* ReMoW2S8, neutral S-on-W antisite in a sheet, 36-atom cell, from the pure elements: r²SCAN+SOC (remark: doubtful: it includes the strain energy of another functional's geometry) formation energy 4.4 eV